HSE06 run on BaCuAgO2 in C2/c, monoclinic finished: crystal density = 6.391 g/cm³, mean NN distance = 2.031 Å, unit-cell edge length a = 8.279 Å, cell length b = 8.257 Å, lattice constant c = 6.482 Å, β (conventional cell) = 126.9 degrees
r2SCAN run on VWCN in Amm2 finished: crystal density = 11.33 g/cm³, mean NN distance = 2.120 Å, unit-cell edge length a = 2.842 Å, cell length b = 5.486 Å, lattice constant c = 9.806 Å, mean bond length between the V site and its 6 nearest neighbours = 2.131 Å
r2SCAN run on Hf3NbC2N2 in Cmmm, orthorhombic finished: crystal density = 11.99 g/cm³, mean NN distance = 2.258 Å, unit-cell edge length a = 6.454 Å, cell length b = 9.060 Å, lattice constant c = 3.222 Å, mean bond length between the Nb site and its 6 nearest neighbours = 2.282 Å
PBEsol run on Ga3As3Te4Se2 in P-1, triclinic finished: crystal density = 6.379 g/cm³, mean NN distance = 2.818 Å, unit-cell edge length a = 7.040 Å, cell length b = 7.049 Å, lattice constant c = 7.070 Å, mean bond length between the As site and its 6 nearest neighbours = 2.864 Å
r2SCAN run on Cd4Bi6O13 in Amm2 finished: crystal density = 8.653 g/cm³, mean NN distance = 2.124 Å, unit-cell edge length a = 7.333 Å, cell length b = 17.27 Å, lattice constant c = 5.793 Å, mean bond length between the Cd site and its 7 nearest neighbours = 2.431 Å
r2SCAN run on TaV3CN in Cm, monoclinic finished: crystal density = 8.709 g/cm³, mean NN distance = 2.021 Å, unit-cell edge length a = 10.46 Å, cell length b = 2.947 Å, lattice constant c = 5.073 Å, β (conventional cell) = 118.6 degrees
r2SCAN run on Ga4Se2TeS3 in P1, triclinic finished: crystal density = 4.425 g/cm³, mean NN distance = 2.357 Å, unit-cell edge length a = 6.673 Å, cell length b = 6.759 Å, lattice constant c = 6.786 Å, average distance from Te to its 3 nearest neighbors = 2.606 Å
r2SCAN run on Cs2PbSe2O8 in R-3m, rhombohedral finished: crystal density = 5.391 g/cm³, mean NN distance = 1.911 Å, unit-cell edge length a = 5.895 Å, lattice constant c = 23.30 Å, mean bond length between the Cs site and its 10 nearest neighbours = 3.178 Å